Calculated properties

Crystal, Case, Theory, Remark, Result
α-cristobalite SiO2(101) with 4.9 single silanols per nm², "band of the bend of OH bonded to Si (the higher in wavenumber of 2 such; one mode per cell) at the reacting site after the step Zn-O-H* + Hf(NMe2)4 → Zn-O-Hf(NMe2)3* + HNMe2 (earlier: ZnMe2 binds at O-H and loses Me as CH4, then H2O replaces the grafted group's Me with OH, releasing CH4), 1.6 nm² cell", rev-vdW-DF2, not checked against measurements; the product may have lower forms, IR band intensity per simulation cell (electric field along the surface normal) 20 km/mol
"a-Si3N4 surface (4.3 NH2 nm⁻², 4.3 NH nm⁻²)", "band of the scissor of NH2 bonded to Si (2 modes per cell) at the reacting site after the step N-H* + Hf(NMe2)4 → N-Hf(NMe2)3* + HNMe2, 1.2 nm² cell", DFT-PBEsol, "not checked against measurements; one small patch, and a learned potential made the glass; the product may have lower forms; rough, from few k-points", total in-plane IR intensity per cell (both components added) 120 km/mol
adsorbate-free Ru(0001), "band of the Ru-C stretch of CH bonded to two C and Ru (mixed with the skeletal bend at CH bonded to two C and Ru; one mode per cell) at the reacting site before the step C5H5* + H* → CpH (earlier: CpH dissociates at a bond to H), 1.0 nm² cell", rev-vdW-DF2, not checked against measurements, IR band intensity per simulation cell (electric field along the surface normal) 0.0 km/mol
"Ir(111) + 1/4 ML O (fcc hollows, 2×2)", "band of the rock of CH2 bonded to C and Ir (mixed with the skeletal bend at C bonded to three C and Ru; one mode per cell) at the reacting site after the step Ru(EtCp)2 → C14H17Ru* + H* (Ru(EtCp)2 dissociates at a C-H bond of an ethyl's CH3), 1.0 nm² cell", r2SCAN+rVV10, not checked against measurements; the product may have lower forms, IR band intensity per simulation cell (electric field along the surface normal) 0.1 km/mol
fully passivated Ge(100)-2×1 with one SH on each dimer atom along one side of the row and one H on each along the other, "band of the S-H stretch of weakly hydrogen-bonded SH bonded to Ge (one mode per cell) at the reacting site after the step S-H* + SiMe3(NMe2) → S-SiMe3* + HNMe2, 1.3 nm² cell", r2SCAN+rVV10, not checked against measurements; the product may have lower forms, IR band intensity per simulation cell (electric field along the surface normal) 1.3 km/mol
a-HfO2 (6.7 OH/nm²), "band of the Hf-O stretch of OH bonded to two Hf (one mode per cell) at the reacting site before the step O-H* + O-HfCl3* → (O)2HfCl2* + HCl (earlier: HfCl4 binds at O-H and loses Cl as HCl), 1.2 nm² cell", DFT-PBEsol, "not checked against measurements; one small patch, and a learned potential made the glass; less sure, as it couples to atoms that were held", IR band intensity per simulation cell (electric field along the surface normal) 3.8 km/mol
otherwise clean Si(001)-(2×1) surface, "band of the bend of SiH bonded to three Si (4 modes per cell) at the reacting site before the step H* + H* → H2(g) (at the two atoms of one dimer (Si-H and Si-H)), 2.4 nm² cell", r2SCAN+rVV10, not checked against measurements, IR band intensity per simulation cell (electric field along the surface normal) 0.3 km/mol
clean Si0.75Ge0.25(001)-2×1, "band of the bend of SiH bonded to two Cl and Si (the higher in wavenumber of 2 such; one mode per cell) at the reacting site after the step SiH2Cl2(g) → SiHCl2* + H* (at the two atoms of one dimer (bare Si and bare Si)), 2.4 nm² cell", DFT-PBEsol, not checked against measurements; the product may have lower forms, IR band intensity per simulation cell (electric field along the surface normal) 0.2 km/mol